Calculated properties

* SnRa<sub>2</sub> (Fm-3m): DFT-r2SCAN conduction-band density-of-states effective mass 0.20 m_e, effective DOS N<sub>c</sub> (T = 300 K) 2.2e+18 cm⁻³, energy separation to the next conduction band 0.67 eV, hole effective mass 0.92 m_e, hole density-of-states effective mass 3.3 m_e, VB effective density of states at 300 K 1.5e+20 cm⁻³
* CuPd<sub>3</sub>Ca<sub>3</sub> (Cmcm): DFT-r2SCAN electronic density of states at the Fermi level N(E<sub>F</sub>) 0.40 per eV per atom
* LaCa<sub>3</sub>Se<sub>4</sub> (I4/mmm): r²SCAN+rVV10 electronic density of states at the Fermi level N(E<sub>F</sub>) 0.25 per eV per atom
* InAu<sub>6</sub>Mg<sub>3</sub> (P2<sub>1</sub>/m): DFT-r2SCAN partial DOS of Au 5d states at E<sub>F</sub> per eV and Au atom 0.056, partial DOS of In 5s states at E<sub>F</sub> per eV and In atom 0.13, partial DOS of In 5p states at E<sub>F</sub> per eV and In atom 0.35
* In<sub>4</sub>MnAgS<sub>8</sub> (R3m): DFT-r2SCAN ρ × λ (worst axis) 311 ×10⁻¹⁶ Ω m², current spin polarisation P 100 %
* CoCr<sub>2</sub>V<sub>8</sub> (C2/m): DFT-r2SCAN formation energy per atom 0.0 eV atom⁻¹
* LaOTeSe<sub>2</sub> (P4/nmm): DFT-r2SCAN shear elastic modulus 29.3 GPa, Young's modulus 76.3 GPa, Poisson's coefficient ν 0.30, volumetric mass density 6.10 g/cc, bulk modulus under hydrostatic loading 61.9 GPa, universal anisotropy index (5G_V/G<sub>R</sub> + K<sub>V</sub>/K<sub>R</sub> − 6) 1.0
* GaTiCo<sub>2</sub> (P4/mmm): DFT-r2SCAN 3d-projected electron count per Co site in the occupied bands 7.9, DOS-weighted average of E − E<sub>F</sub> over occupied Co 3d states -2.20 eV, 3d-projected electron count per Ti site in the occupied bands 2.9, DOS-weighted average of E − E<sub>F</sub> over occupied Ti 3d states -2.60 eV, 4s-projected electron count per Ga site in the occupied bands 1.2, DOS-weighted average of E − E<sub>F</sub> over occupied Ga 4s states -7.65 eV
* In<sub>3</sub>IrRh<sub>2</sub>Y<sub>3</sub> (P-62m): DFT-r2SCAN mean atomic volume 21 Å^3/atom
* Ti2Co4GaGe (R-3m): DFT-r2SCAN Ti-site V<sub>zz</sub> 0.03 ×10²¹ V/m², Ga-site V<sub>zz</sub> 0.10 ×10²¹ V/m², η<sub>Q</sub>(Ga) 0.00, absolute value of eQV_zz/h at the gallium nucleus 0.418 MHz, highest Ga NQR frequency 0.209 MHz, Ge-site V<sub>zz</sub> -0.35 ×10²¹ V/m²
* Ni<sub>14</sub>TiSi (P4/mmm): DFT-r2SCAN average Bader volume of Ti 8.6 Å^3, average Bader volume of Ni 10.8 Å^3, average Bader volume of Si 11.1 Å^3
* Ce2NiBi4 (P-4m2): r²SCAN+rVV10 magnitude of the spin contribution to the cerium magnetic moment in the presence of SOC 0.88 μB
* Al<sub>9</sub>Ni<sub>3</sub>Si (P6<sub>3</sub>/mmc): DFT-r2SCAN partial DOS of Ni 3d states at E<sub>F</sub> per eV and Ni atom 0.41, partial DOS of Al 3p states at E<sub>F</sub> per eV and Al atom 0.19, partial DOS of Si 3p states at E<sub>F</sub> per eV and Si atom 0.21
* Au<sub>2</sub>GeTe<sub>2</sub> (P2<sub>1</sub>/c): r²SCAN+rVV10 Pugh's ductility index (B/G) 4.12, speed of sound (longitudinal) 2.15 km s⁻¹, v<sub>t</sub> 0.92 km s⁻¹, Debye sound velocity v<sub>D</sub> 1.04 km s⁻¹, Θ<sub>D</sub> 101 K, κ<sub>min</sub> 0.24 W/(m K)
* C<sub>15</sub>H<sub>22</sub>AlNO (P-1): DFT-HSE06 calculated minimum direct band gap 4.11 eV, calculated E<sub>g</sub> (with SOC) 4.08 eV
* NpAuCsTe<sub>3</sub> (Cmcm): r²SCAN+rVV10 splitting between the top valence band and the next same-spin band 0.03 eV